Calculated properties

With LDA, we obtain for a neutral vacant gallium site in YTi2Ga4 (I4/mmm) (periodic cell with 28 atoms) an electronic density of states near the Fermi level (within about 0.4 eV) of 0.831 states/eV per atom. With rVV10, we obtain for a neutral Cu interstitial in SnGeO2 (P4/nmm) (32-atom cell) a maximum displacement of a host atom from its unrelaxed position of 0.321 Å.